Calculated properties

Al₃PdY₃Ge₂ (P6̄2m)
functional: r²SCAN
electrons per atom (filled shells, Ge 4s): 1.3
band centre from the Fermi level (filled shells, Ge 4s): -9.21 eV
electrons per atom (filled shells, Ge 4p): 3.0
band centre from the Fermi level (filled shells, Ge 4p): -3.10 eV

CuNi₅Fe₆ (Cmmm)
functional: r²SCAN
volume: 11.3 Å³ per atom

Ga₆RuLa (P4/mmm)
functional: r²SCAN
width of hyperbolic range: 0.00 eV
mean interband ε2 from 800 to 2500 nm: 42

Hf₂Gd₂O₇ (C2/m)
functional: r²SCAN
field gradient Vzz (Gd): -14.5 ×10²¹ V/m²
field gradient's asymmetry (Gd): 0.41
quadrupole coupling size (Gd): 444 MHz
highest NQR line (Gd): 228 MHz
field gradient Vzz (Hf): -7.86 ×10²¹ V/m²
field gradient's asymmetry (Hf): 0.74

Al₂GaIr (Cmcm)
functional: r²SCAN
nearest neighbours (Ir–Ga): 2.50 Å
nearest neighbours (Ir–Al): 2.54 Å

Al₉PdCa (P6₃/mmc)
functional: r²SCAN
permittivity at 633 nm (ε1): -15
permittivity at 633 nm (ε2): 35

RuLaGe (I4/mmm), Ru-99 Mossbauer data
functional: r²SCAN
isomer shift against Ru metal (Ru): -0.33 mm/s
quadrupole coupling (Ru): -0.23 mm/s
field gradient Vzz (Ru): -2.91 ×10²¹ V/m²
field gradient's asymmetry (Ru): 0.02

Bi₅Ca₈Te (I4̄)
functional: r2SCAN+rVV10
calculated band gap with spin-orbit coupling: 0.00 eV

U₂YBa₃O₉ (Cm)
functional: r2SCAN+U
mean electron mass: 18.00 electron masses

ZnIrNiZr (I4̄m2)
functional: r²SCAN
absorption of a small sphere in water (400 to 700 nm): 13 μm²/μm³
absorption of a small sphere in water (700 to 1350 nm): 4.6 μm²/μm³

Zn₂CaSb₂ (P3̄m1)
functional: r2SCAN+rVV10
gap slope with pressure: 38.3 meV/GPa
calculated gap slope with log volume: -2.00 eV
calculated least direct gap slope with log volume: -2.00 eV
hydrostatic bulk modulus: 52.3 GPa

In₂Pt₃Mg₃ (P6₃/mcm)
functional: r²SCAN
reflectance (450 nm): 60 %
reflectance (550 nm): 70 %
reflectance (633 nm): 77 %
reflectance (650 nm): 77 %

DyKRb₂F₆ (P2₁/c)
functional: HSE
remark: 4f levels left out
calculated least direct gap: 8.65 eV

TiMnNi2Ir2Al2 (P-4m2)
functional: r²SCAN
nearest neighbours (Mn–Ni): 2.56 Å
nearest neighbours (Ni–Al): 2.56 Å
nearest neighbours (Ir–Al): 2.57 Å
nearest neighbours (Ti–Ir): 2.57 Å

Mg₄P₂O (I4/mmm)
functional: r²SCAN
hole mass (in the ab plane): 1.4 m_e
hole mass (along c): 0.36 m_e

TlMnFe2Cl8 (P1)
functional: r2SCAN+U+rVV10
nearest neighbours (Fe–Cl): 2.18 Å
nearest neighbours (Mn–Cl): 2.44 Å
nearest neighbours (Tl–Cl): 3.07 Å

V₂TiHg₂S₆ (C2/m)
functional: r2SCAN+rVV10
net moment: 0.23 μB per atom

Ba2WF8 (C2/m)
functional: r2SCAN+U
density: 5.02 g/cm³

Co₅Zr₄Y (P4/mmm)
functional: r²SCAN
nearest neighbours (Zr–Co): 2.70 Å
nearest neighbours (Y–Co): 2.97 Å

Ga₃Co₃Ge (R3̄m)
functional: r²SCAN
quadrupole coupling size (Ga): 38.2 MHz
highest NQR line (Ga): 19.5 MHz
field gradient Vzz (Ge): 9.73 ×10²¹ V/m²
field gradient's asymmetry (Ge): 0.00
quadrupole coupling size (Ge): 46.1 MHz
highest NQR line (Ge): 7.68 MHz

Rh₃Ni₄ (I4/mmm)
functional: r²SCAN
reflectance (450 nm): 72 %
reflectance (550 nm): 70 %
reflectance (633 nm): 74 %
reflectance (650 nm): 75 %

HfGeB₂O₆ (R3̄)
functional: r²SCAN
hydrostatic bulk modulus: 122 GPa

NpHgAg₂O₆ (P1̄)
functional: r²SCAN
sizes of spin moments (with spin-orbit coupling, Ag): 0.19 μB

FeNi₂Na₃O₆ (C2/m)
functional: r2SCAN+U shifted to the HSE06 gap
refractive index at 589 nm (at 7° from c): 2.03
refractive index at 589 nm (nearly perpendicular to the bc plane): 2.38
refractive index at 589 nm (along b): 2.62